When the reaction MeCpH* → (MeCp)* + H* on Hf/N-terminated HfN(100) (MeCpH: 1-methylcyclopentadiene) is calculated with harmonic transition-state theory on optB88-vdW//rev-vdW-DF2 (remark: the same calculation in rev-vdW-DF2 missed its lab check on barriers), the log10 k_fwd (s⁻¹) at 200 °C is 7.8, the log10 k_fwd (s⁻¹) at 300 °C is 8.8, the log10 k_fwd (s⁻¹) at 400 °C is 9.6, the log10(k_rev/s⁻¹) at 300 °C, per site at unit coverages is 0.9 and the log10 of the reaction probability per gas-surface collision at 300 °C is 0.0.

When the reaction AlI3* → AlI2* + I* on Al-terminated θ-CuAl2(001) precovered with 15.7 Al per nm² (1.46 nm² of surface per periodic cell) is calculated with harmonic transition-state theory on RPBE//rev-vdW-DF2 (remark: an adsorbed state may be short-lived; may be too fast, as any rise to the separated fragments isn't counted), the log10 k_fwd (s⁻¹) at 200 °C is 11.7, the log10 k_fwd (s⁻¹) at 300 °C is 11.8 and the log10 k_fwd (s⁻¹) at 400 °C is 11.9.

When the reaction Ru(Cp)* + H* → Ru* + CpH* on Al/Ru-terminated RuAl(110) is calculated with harmonic transition-state theory on rev-vdW-DF2 (remark: this method missed its lab check on barriers; only an estimate, as no saddle converged), the log10 of the forward reaction rate per site in s⁻¹ at unit coverages and 200 °C is -13.4, the log10 of the forward reaction rate per site in s⁻¹ at unit coverages and 300 °C is -9.0, the log10 of the forward reaction rate per site in s⁻¹ at unit coverages and 400 °C is -5.9 and the log10(k_rev/s⁻¹) at 300 °C, per site at unit coverages is 3.3.

When the reaction Ni(EtCp)2* → Ni(cyclo[C(CHCH3)CHCHCHCH])(EtCp)* + H* on Al/Ni-terminated NiAl(110) precovered with 21.9 Ni per nm² (1.64 nm² of surface per periodic cell) is calculated with harmonic transition-state theory on optB88-vdW//rev-vdW-DF2 (remark: the same calculation in rev-vdW-DF2 missed its lab check on clean surfaces' barriers; the program warned about an electronic state; may be too fast, as any rise to the separated fragments isn't counted), the log10 k_fwd (s⁻¹) at 200 °C is 6.7, the log10 k_fwd (s⁻¹) at 300 °C is 7.8, the log10 k_fwd (s⁻¹) at 400 °C is 8.5 and the log10 of the reaction probability per gas-surface collision at 300 °C is 0.0.

We ran harmonic transition-state theory on optB88-vdW//rev-vdW-DF2 on the reaction MoO2(acac)2* → MoO2(acac)* + acac* on Mo(110) precovered with 9.1 NH per nm² (1.75 nm² cell, acac: acetylacetonate) (remark: the same calculation in rev-vdW-DF2 missed its lab check on clean surfaces' barriers; the layer rearranges into a higher form than its reference, and a lower one may exist; the layer has a lower arrangement that the search missed; the barrier may be too high, as the path starts above the reactants' lowest state; only an estimate, as no saddle converged; may be too fast, as any rise to the separated fragments isn't counted) and found that its log10 k_fwd (s⁻¹) at 200 °C is -10.4, its log10 k_fwd (s⁻¹) at 300 °C is -6.1 and its log10 k_fwd (s⁻¹) at 400 °C is -3.0.

We ran harmonic transition-state theory on RPBE//rev-vdW-DF2 on the reaction cyclo[C(CH3)(SiCl2)CHCHCHCH]* → (MeCp)* + SiCl2* on Si-terminated HfSi(210) (axes b < c < a) and found that its log10 k_fwd (s⁻¹) at 200 °C is 12.9, its log10 k_fwd (s⁻¹) at 300 °C is 13.1, its log10 k_fwd (s⁻¹) at 400 °C is 13.1 and its log10(k_rev/s⁻¹) at 300 °C, per site at unit coverages is 5.3.

When the elementary step SiI₃N(C(CH₃)(NCH₃))(CH₃)* → SiI₃* + Me-amd* on Ni/Si-terminated NiSi(010), axis setting b < a < c (Me-amd: N,N'-dimethylacetamidinate) is calculated with harmonic transition-state theory on optB88-vdW//rev-vdW-DF2 (remark: the same calculation in rev-vdW-DF2 missed its lab check on barriers; a lower, chelated state may have been missed; the path may rise further; only an estimate, as no saddle converged; further bonds break past the saddle), the log10 k_fwd (s⁻¹) at 200 °C is 8.3, the log10 k_fwd (s⁻¹) at 300 °C is 9.1 and the log10 k_fwd (s⁻¹) at 400 °C is 9.6.

When the reaction TiCpCl3* → Ti(cyclo[CCHCHCHCH])Cl3* + H* on Al-terminated Al3Ti(110) precovered with 2.9 CH3CH(CH2)CH3 per nm² (1.4 nm² cell) is calculated with harmonic transition-state theory on optB88-vdW//rev-vdW-DF2 (remark: the same calculation in rev-vdW-DF2 missed its lab check on clean surfaces' barriers; the program warned about an electronic state; the layer rearranges into a higher form than its reference, and a lower one may exist; the search may have missed a lower arrangement of the layer; may be too fast, as any rise to the separated fragments isn't counted), the log10 k_fwd (s⁻¹) at 200 °C is 0.3, the log10 k_fwd (s⁻¹) at 300 °C is 2.3 and the log10 k_fwd (s⁻¹) at 400 °C is 3.8.